At the DFT-PBE level, InMn2Ni4Sn (space group #166) shows a volume of 13.9 Å³ per atom. At the DFT-PBE level, NdPtSb (space group #186) shows a volume of 24.6 Å³ per atom.